{"compound": "Cr2CsTe4", "space_group": "No. 10", "method": "r2SCAN", "density [g/cm^3]": 5.04, "energy relative to competing phases [meV atom⁻¹]": 20, "cohesive energy [eV/atom]": 3.05, "density of states at the Fermi energy [per eV per atom]": 0.23}
{"compound": "sillenite Bi12GeO20", "method": "r2SCAN", "density [g/cm^3]": 9.10, "energy relative to competing phases [meV atom⁻¹]": -19, "cohesive energy [eV/atom]": 4.03, "measured": "density = 9.2 g/cm³ (cubic, single crystal)"}
{"compound": "Ti2HfN2", "space_group": "No. 71", "method": "r2SCAN", "density [g/cm^3]": 8.14, "energy relative to competing phases [meV atom⁻¹]": -12, "density of states at the Fermi energy [per eV per atom]": 0.40}
{"compound": "ordered Mg0.75Cd0.25Se", "space_group": "No. 31", "method": "r²SCAN+rVV10", "density [g/cm^3]": 3.91, "energy relative to competing phases [meV atom⁻¹]": 15, "cohesive energy [eV/atom]": 3.47}
{"compound": "Sc2SbS", "space_group": "Pnma", "method": "r2SCAN", "density [g/cm^3]": 4.58, "energy relative to competing phases [meV atom⁻¹]": -9, "cohesive energy [eV/atom]": 5.02, "density of states at the Fermi energy [per eV per atom]": 0.36}
{"compound": "WFeB", "space_group": "Pnma", "method": "r2SCAN", "density [g/cm^3]": 13.25, "energy relative to competing phases [meV atom⁻¹]": 14, "cohesive energy [eV/atom]": 6.58, "density of states at the Fermi energy [per eV per atom]": 0.57}
{"compound": "AlNi3Sc3", "space_group": "No. 63", "method": "r2SCAN", "density [g/cm^3]": 4.96, "energy relative to competing phases [meV atom⁻¹]": 29, "cohesive energy [eV/atom]": 4.76, "density of states at the Fermi energy [per eV per atom]": 0.57}
{"compound": "CaIn5O8", "space_group": "F-43m", "method": "r2SCAN", "density [g/cm^3]": 6.18, "energy relative to competing phases [meV atom⁻¹]": 55, "cohesive energy [eV/atom]": 4.57, "density of states at the Fermi energy [per eV per atom]": 0.09}
{"compound": "ordered ZnSn0.5Ge0.5P2", "space_group": "No. 82", "method": "r2SCAN", "density [g/cm^3]": 4.36, "energy relative to competing phases [meV atom⁻¹]": 7, "cohesive energy [eV/atom]": 3.23}
{"compound": "ordered Hf1.5Ti0.5N", "space_group": "No. 12", "method": "r2SCAN", "density [g/cm^3]": 11.47, "energy relative to competing phases [meV atom⁻¹]": 109, "cohesive energy [eV/atom]": 6.84, "density of states at the Fermi energy [per eV per atom]": 0.46}
{"compound": "TaZr3C4", "space_group": "No. 166", "method": "r2SCAN", "density [g/cm^3]": 8.33, "energy relative to competing phases [meV atom⁻¹]": 12, "cohesive energy [eV/atom]": 7.88, "density of states at the Fermi energy [per eV per atom]": 0.23}
{"compound": "K2AuGa", "space_group": "R3m", "method": "rev-vdW-DF2", "density [g/cm^3]": 3.75, "energy relative to competing phases [meV atom⁻¹]": 39, "density of states at the Fermi energy [per eV per atom]": 0.60}
{"compound": "Zr2ZnAl3", "space_group": "P63/mmc", "method": "LDA", "density [g/cm^3]": 5.50, "energy relative to competing phases [meV atom⁻¹]": 16, "density of states at the Fermi energy [per eV per atom]": 0.53}
{"compound": "Si3As4", "space_group": "No. 215", "method": "r²SCAN+rVV10", "density [g/cm^3]": 4.27, "energy relative to competing phases [meV atom⁻¹]": 53, "cohesive energy [eV/atom]": 3.87}
{"compound": "W4Ti", "space_group": "No. 166", "method": "r2SCAN", "density [g/cm^3]": 16.44, "energy relative to competing phases [meV atom⁻¹]": -11, "cohesive energy [eV/atom]": 7.40, "density of states at the Fermi energy [per eV per atom]": 0.41}
{"compound": "Mg2Sn2As3P", "space_group": "C2", "method": "r2SCAN", "density [g/cm^3]": 4.17, "energy relative to competing phases [meV atom⁻¹]": 2, "cohesive energy [eV/atom]": 3.16}